bare θ-TaN(0001), ending in Ta, C atom (in C4H12NSi; bonded to 3 H and Si) of reacted SiMe2(NMe2)2 (split into C4H12NSi (on Ta) and C2H6N (on Ta)), coverage 1.12 per nm² by r²SCAN ΔSCF on r²SCAN+rVV10 geometries (remark: not checked against measurements; the surface is metastable, as it has a lower form; other products may be lower; the hole is probably overscreened in this small cell) => work-function-corrected C 1s BE shift (adsorbate-free surface Φ added) relative to C bonded to 3 H and Si in gas-phase Me2Si(NMe2)2 -0.01 eV, final-state (screening) part of the C 1s shift (relative to C bonded to 3 H and Si in gaseous SiMe2(NMe2)2, after adding the adsorbate-free surface's work function) -2.19 eV
pristine RuAl (110) facet, C atom (bonded to H and 2 C, and to Ru of the surface; one of 4 alike) of intact adsorbed benzotriazole, coverage 1.00 per nm² by RPBE ΔSCF on r²SCAN+rVV10 geometries (remark: not checked against measurements) => core-level C 1s binding-energy shift (relative to C bonded to H and 2 C in gaseous benzotriazole, a mean over 4 such atoms, after adding the adsorbate-free surface's work function) -1.49 eV
F-terminated m-HfO2(-111) (18.3 F nm⁻²), C atom (bonded to 2 H, N and C; C-N 1.48 Å, C-C 1.52 Å) of intact adsorbed Hf(NEtMe)4, coverage 0.76 per nm² by HSE06 ΔSCF on r²SCAN+rVV10 geometries (remark: not checked against measurements; the surface is metastable, as it has a lower form; a bond of the surface opens) => EB(C 1s) − EB(C 1s of C bonded to 2 H, N and C in gas-phase Hf(NEtMe)4) 1.66 eV
AlN(10-10), with one OH on each top Al and one H on each top N, C atom (in C2H6In; bonded to 3 H and In; one of 2 alike) of the adsorbed product of the step O-H* + InMe3 → O-InMe2* + CH4, coverage 1.08 per nm² by r²SCAN ΔSCF on r²SCAN+rVV10 geometries (remark: not checked against measurements; the surface is metastable, as it has a lower form; the product may have lower forms) => chemical shift ΔEb of the C 1s core level relative to C with 3 H and one In as bonded neighbours in an isolated In(CH3)3 molecule -0.80 eV, ground-state (initial-state) contribution to the C 1s binding-energy shift relative to C bonded to 3 H and In in gaseous InMe3 0.14 eV, relaxation contribution to the C 1s BE shift relative to C bonded to 3 H and In in the free InMe3 molecule -0.94 eV